Computed values

Task: estimate the PBEsol ΔSCF on r²SCAN+rVV10 geometries result for a C atom (bonded to 3 H and C) of intact adsorbed Si(nPr)Cl3 on (2×2)-O/Ru(0001) (0.25 ML, hcp hollow) (θ = 0.99 nm⁻²) (remark: not checked against measurements; at best metastable, as a reacted form is lower).
Answer: core-level C 1s binding-energy shift (relative to C bonded to 3 H and C in gaseous Si(nPr)Cl3, after adding the adsorbate-free surface's work function) -1.38 eV

Task: estimate the r²SCAN-D4//ωB97X-D3(BJ) result for the MoF2 + OH dissociation channel of the isolated MoF2(OH) molecule (remark: not checked against measurements).
Answer: bond dissociation energy at 0 K 4.40 eV

Task: estimate the ωB97M-V//ωB97X-D3(BJ) result for the gas-phase ion-pair formation e⁻ + Mn(allyl) → Mn⁺ + allyl⁻ + e⁻ (remark: not checked against measurements).
Answer: thermodynamic threshold energy at 0 K 7.94 eV

Q: What does rev-vdW-DF2 give for C2H6* dissociation to 2 CH3* on the Co/Si termination of CoSi2(110)?
A: The C–C distance at the transition state (breaking bond) is 2.02 angstrom, the absolute value of the transition-state imaginary frequency, frozen slab is 600 cm⁻¹, the Q_ads^TS (Bader, net) is -0.13 e and the ZPE difference between transition state and initial state is -0.07 eV.

Task: estimate the PBE0-D3(BJ)/SMD//B3LYP-D4 result for the Si–Ge bond oxidation reaction between Si(GeH3)(OH)2-GeH3 (cluster representation of SiGe) and the aqueous H2O2/HF system (3 further explicit waters, etchant at 1 mol/L, its parts already together, an alternative to the lowest path found, multistep oxidation) (remark: this method missed its lab check; ωB97M-V's barriers for Ge and SiGe are far above those from measured etch rates).
Answer: ΔG‡ at 25 °C (maximum rise in G from the reactants or any prior minimum) 74.9 kJ/mol

Task: estimate the DLPNO-CCSD(T)/CBS//B3LYP-D4 plus ωB97M-V/SMD solvation with no outer waters and a literature proton hydration energy result for the deprotonation of [SnCl(OH)3(H2O)2] to [SnCl(OH)4(H2O)]⁻ and H⁺ in aqueous solution (remark: the same calculation in ωB97M-V/SMD missed its lab check; the method's mean absolute error on like measurements is 4.4 log units).
Answer: pK_a at 25 °C 5.3

Q: What does RPBE//rev-vdW-DF2 give for breaking of the H–I bond of surface-bound HI, giving H* and I*, on Rh(111) predosed to 6.0 I per nm² (in-plane cell area 1.01 nm²) (remark: the saddle is mainly another motion than the bond's breaking; the reactant is unbound in this method, so this means little)?
A: The intrinsic activation energy of the surface step, from the adsorbed reactant is 0.22 eV.

Q: What does ωB97M-V//ωB97X-D3(BJ) give for Ta(O)H⁺ formation from gas-phase Ta(O)H2 (e⁻ + Ta(O)H2 → Ta(O)H⁺ + H + 2e⁻) (remark: not checked against measurements; a ground state's spin is unsure)?
A: The thermodynamic threshold energy at 0 K is 11.06 eV.

Q: What does scalar-relativistic r²SCAN give for an isolated Cu⁰–La⁰ atom pair (most stable electronic state found)?
A: The energy gap between the two lowest electronic configurations found at 0.9 Å is 0.75 eV, the energy gap between the two lowest electronic configurations found at 1.3 Å is 0.98 eV, the energy gap between the two lowest electronic configurations found at 1.4 Å is 0.89 eV, the energy gap between the two lowest electronic configurations found at 1.5 Å is 0.75 eV, the energy gap between the two lowest electronic configurations found at 1.6 Å is 0.62 eV and the energy gap between the two lowest electronic configurations found at 1.8 Å is 0.37 eV.

Task: estimate the r²SCAN result for Si substituting for Ni at the Σ5 (310)[001] symmetric tilt grain boundary in CsCl-type NiAl (substituting on the most open Ni site, one solute atom per 0.78 nm²) (remark: not checked against measurements; the solute relaxes over 1 Å off that site).
Answer: segregation energy E_seg (zero: solute substituting in bulk NiAl, negative: bound) -1.19 eV

Task: estimate the HSE06 ΔSCF on r²SCAN geometries result for Al substituting for Ti next to interstitial H in anatase titanium(IV) oxide (charge 0, atom: O with 1 H at 0.98 Å, 1 Al at 1.96 Å and 2 Ti at 2.10 to 2.22 Å, 1.0 Å from the defect) (remark: such values missed their lab check).
Answer: O 1s XPS chemical shift relative to the defect-free host 1.79 eV

Q: What does transition-state theory on optB88-vdW//r²SCAN+rVV10 give for the reaction HfCp(NMe2)3 → C11H22HfN3* + H* (by C-H scission; HfCp(NMe2)3 = (cyclopentadienyl)tris(dimethylamido)hafnium) at a full inhibitor layer of acetylacetone (enol) (bound by Hacac → C5H7O2* + ½ H2; 2.7 per nm²) on bare (111) face of copper (1.48 nm² slab cell, gas phase at 10 Pa) (remark: not checked against measurements; a product has no bond to the surface, and might desorb; the inhibitors move aside, over an unknown barrier; with estimated vibrations)?
A: The log10 of the rate constant of the reverse reaction in s⁻¹ at 250 °C is 9.3.

Task: estimate the ωB97M(2)//PBE0-D3(BJ) result for the gas-phase reaction Sr(guan)2 → Sr(guan) + guan (guan: N,N'-diisopropyl-2-dimethylamidoguanidinato) (remark: not checked against measurements).
Answer: enthalpy of bond dissociation at 298 K 390.7 kJ/mol

Q: What does r²SCAN+rVV10 give for single Sb atom on freestanding 1T-HfSe2 monolayer with one Se vacancy in the top Se layer (at the top of the penetration barrier) (remark: the spin state depends on the k-mesh)?
A: The Hirshfeld magnetic moment of Sb is 0.00 μ_B and the total magnetic moment is 1 μ_B.

Q: What does r²SCAN on r²SCAN+rVV10 geometries give for a surface Ni atom (bonded to 4 Si, and to Mo of the adsorbate; 0.1 Å above the adsorbate-free surface's top heavy atom) beside reacted Mo(CO)6 (split into C5MoO5 (on Ni and Si) and CO (on Ni)) on bare NiSi(010), in the setting Pnma, whose b is the shortest axis (coverage 0.89 per nm²) (remark: the thin slab distorts; the surface is metastable, as it has a lower form; other products may be lower)?
A: The initial-state Bader charge of Ni (no core hole) is -0.48 e and the final-state Bader charge of Ni, including the core-hole charge is -0.08 e.

Q: What does GGA-PBEsol give for Si substituting for N in zincblende boron nitride (q = +2, 3 unpaired spins) (remark: its small supercell probably lowers the symmetry; from a small supercell, whose images affect the defect strongly)?
A: The silicon–boron distance for the 4 closest boron neighbors is 1.88 angstrom and the harmonic silicon–boron stretch constant for the 4 closest boron atoms is 17.2 eV/Å².

Task: estimate the HSE06 (relaxed in HSE06) result for Cl_O in low-density a-InGaZnO4 (5.53 g/cm³) (averaged over sites, E_F = CBM, ½Cl2 and ½O2 references) (remark: a learned potential made the glass; not checked against measurements; some of its traps are shallow in r2SCAN, and may ionise in a larger cell).
Answer: formation energy at charge -1 2.25 eV

Task: estimate the transition-state theory on optB88-vdW//r²SCAN+rVV10 (no better than guessing on published processes) result for the initial uptake of AsH3 with no inhibitor on clean Si(100)-p(2×2) with buckled dimers vs. amorphous SiO2 with 4.1 OH/nm² (precursor supplied at 10 Pa) (remark: r2SCAN+rVV10 missed its lab check on sticking probabilities; first steps on ideal surfaces, not a film's selectivity; one patch of a glass that a learned potential made; the limits are for a further step that takes 1 s or no time; the slab has a lower form; this approach missed its lab check on selectivity).
Answer: lower bound on log10 of the uptake rate on bare silicon relative to SiO2 at 400 °C 15.3, lower bound on log10 of the uptake rate on bare silicon relative to SiO2 at 500 °C 11.6, lower bound on log10 of the uptake rate on bare silicon relative to SiO2 at 600 °C 8.8, upper limit on the base-10 logarithm of the ratio of precursor uptake rates on bare silicon versus SiO2 at 400 °C 17.2, upper limit on the base-10 logarithm of the ratio of precursor uptake rates on bare silicon versus SiO2 at 500 °C 16.0 and upper limit on the base-10 logarithm of the ratio of precursor uptake rates on bare silicon versus SiO2 at 600 °C 14.3

Task: estimate the PBE0-D3(BJ)//ωB97X-D3(BJ) result for the gas-phase dissociative electron attachment e⁻ + AsCl2(NCO) → AsCl2⁻ + NCO (remark: not checked against measurements; a ground state's spin is unsure).
Answer: thermodynamic threshold energy at 0 K 1.56 eV

Q: What does r²SCAN on HSE06 geometries give for F substituting for O next to N substituting for O in baddeleyite-type hafnium dioxide (charge +1, spin 1/2, on the O site with 3 Hf at a mean 2.08 Å and the O site with 3 Hf at a mean 2.08 Å, about C1 symmetry, nucleus: F with 3 Hf at 2.17 to 2.28 Å and 1 O at 2.48 Å, part of the defect, 2.76 Å from the atom with the most spin) (remark: this charge is never the stable one; in a test radical the isotropic part was over 25% off the all-electron value)?
A: The Fermi contact hyperfine constant for ¹⁹F is 21.5 MHz and the anisotropic hf coupling A_aniso of ¹⁹F (A∥ = A_iso + 2A_aniso) is 13.2 MHz.

Q: What does GGA-PBEsol give for randomly distributed substitutional Si on Ta sites in tantalum(III) nitride (TaN) (Fm-3m) (6% of Ta sites, equivalent to 2.9 per 100 total lattice sites) (remark: the perfect host distorts too)?
A: The typical d_NN(Si–Si) is 3.84 angstrom, the typical nearest-neighbor distance from Si to Ta is 3.04 angstrom, the typical nearest-neighbor distance from Si to N is 1.85 angstrom, the typical d_NN(Ta–Ta) is 2.85 angstrom, the typical nearest-neighbor distance from Ta to N is 2.16 angstrom and the typical d_NN(N–N) is 2.86 angstrom.

Q: What does HSE06 on r²SCAN geometries give for a Ga atom (neighbours O at 1.82, 1.86 and 1.89 Å; nearest metal Zn at 2.57 Å; 4.32 Å from the defect) with the most spin in its sphere at an O vacancy holding one H (charge 0; as H on metal; the missing O was bonded to 2 In and 2 Zn; nearest metals Zn at 1.9 Å, In at 2.1 Å, In at 2.3 Å, Zn at 2.4 Å and Ga at 2.7 Å) in amorphous 2:1:2 indium-gallium-zinc oxide (remark: a learned potential made the glass; it may ionize in a larger cell; this form is never the stable one in HSE06)?
A: The local s spin magnetization inside the PAW sphere is 0.135 electrons, the spin-up minus spin-down p occupancy of the atom's PAW sphere is 0.125 electrons and the d spin density integrated over the atom's PAW sphere is 0.004 electrons.

Task: estimate the ωB97X-D3(BJ) result for the gas-phase reaction Ru(cyclo[CHCHCHCHN])(EtCp) + Si(OH)(OSiH3)3 → Ru(EtCp)(OH) + Si(OSiH3)3(cyclo[NCHCHCHCH]) (second reactant: a molecular model of a lone silanol; surface modeled: silica).
Answer: first reactant's reacting Ru–N bond length 2.18 angstrom, Ru-N Mayer BO (reacting bond, reactant 1) 0.42, Hirshfeld stockholder charge of the first reactant's ruthenium atom 0.31 e, d(Si–O) of the reacting bond in the second reactant 1.63 angstrom, MBO(Si–O) for the reacting bond in the second reactant 1.34 and second reactant's Hirshfeld charge on the reaction-site silicon atom 0.61 e

Q: What does scalar-relativistic PBE0 give for an isolated pair of neutral Se and Te atoms (lowest electronic state found, head-on collision, by centre-of-mass energy) (remark: not checked against measurements)?
A: The minimum interatomic separation R_min in a collision at 1000 eV is 0.673 angstrom and the minimum interatomic separation R_min in a collision at 3000 eV is 0.4741 angstrom.

Q: What does r²SCAN + spin-orbit coupling give for SrPt5 (P6/mmm) (r2SCAN structure)?
A: The Sharvin conductance per unit area through the (0001) plane is 0.545 ×10¹⁵ S/m², the Sharvin conductance per unit area through the (10-10) plane is 0.419 ×10¹⁵ S/m², the Sharvin conductance per unit area through the (11-20) plane is 0.427 ×10¹⁵ S/m² and the Sharvin conductance per unit area through the (10-11) plane is 0.544 ×10¹⁵ S/m².

Q: What does LDA on r²SCAN+rVV10 geometries give for (0001)-oriented wurtzite-type AlN between N-terminated WN(0001) electrodes at zero bias (t_FE = 8 cation layers, WN (NiAs type) strained to match the FE, single domain, abrupt metal/FE interfaces) (remark: the same calculation in r2SCAN+rVV10 missed its lab check; an electrode reconstructed; sensitive to spin; includes any change in the interface's bonding)?
A: The n-type SBH difference between polarization states (away from minus toward the electrode) is -0.08 eV.

Task: estimate the r²SCAN+rVV10 result for the reaction Hf(acac)4* → Hf vacancy + Hf(acac)4(g) at a top Hf atom (originally bonded to 6 F) on (100) HfF4 surface (surface area of 1.52 nm² per cell) (remark: not checked against measurements; a state may be metastable; crowded by its periodic images).
Answer: desorption energy of the volatile etch product 3.71 eV

Task: estimate the PBE0-D3(BJ) on r²SCAN+rVV10 geometries result for one NO molecule in Si4O5N2 in the amorphous state (most stable location in one simulation box, center-to-nearest-atom distance in undisturbed glass: 2.89 Å, shortest contact: N···O 2.88 Å) (remark: not checked against measurements; a learned potential made the glass; the search can miss sites where the gas takes an electron or reacts).
Answer: solution energy (relative to the free gas, negative if bound) -0.30 eV

Q: What does r²SCAN+rVV10 with PBEsol's Born charges and ε∞ give for rutile TiO2 with 4 Ge for Ti in 8 formula units (one quasi-random cell, stress-free, space group Cm, the ideal rutile cell's axes a ≤ b, single domain at 0 K and fixed strain) (remark: this method missed its lab check; the cell is polar, so this may be a frozen ferroelectric's response; undoped rutile TiO2 comes out much too soft)?
A: The lowest principal static dielectric constant is 36.1, the intermediate principal static dielectric constant is 39.8 and the max. principal static k-value is 93.5.

Q: What does PBEsol at r²SCAN's lattice give for interstitial C in beta-Ga2O3 (C2/m) (charge 0, at a 3-fold site of O, C1 symmetry, local vibrational mode: the highest of 2, mainly a stretch of O-C) (remark: its lab check passed, but had no case like this)?
A: The harmonic frequency is 1525 cm⁻¹.

Q: What does r²SCAN+rVV10 give for the reaction O-H* + Hf(NEtMe)4 → O-Hf(NEtMe)3* + HNEtMe (Hf(NEtMe)4 = tetrakis(ethylmethylamido)hafnium) on methylated amorphous SiO2 (a model of SiOCH), with 2.8 Si-CH3 and 1.4 OH per nm² (1.45 nm² cell) (remark: not checked against measurements; one patch of a glass that a learned potential made; the slab may have a lower form)?
A: The reaction energy to the adsorbed products, relative to the separated reactants is -2.46 eV, the E(separated products) − E(separated reactants) is -1.43 eV, the reaction energy between isolated reactants and isolated products, surface annealed is -1.57 eV and the energy of desorption of the volatile product is 1.04 eV.

Q: What does r²SCAN give for an O atom (bonded to 2 In and 1 Ga; to 3 In and 1 Ga without the defect; 3.80 Å from the defect) at an O vacancy holding one H (charge -1; as H on metal; the missing O was bonded to 3 In and 1 Ga; nearest metals In at 2.1 Å, Ga at 2.2 Å, In at 2.5 Å, In at 2.7 Å and In at 3.7 Å) in a-InGaO (In:Ga = 3:1) (remark: such values missed their lab check; a learned potential made the glass; it may ionize in a larger cell; metals trap two of the electrons, and in HSE06 such forms are almost never as stable as charge +1)?
A: The ¹⁷O quadrupole coupling C_Q (eQV_zz/h) is -3.94 MHz and the electric field gradient asymmetry parameter is 0.83.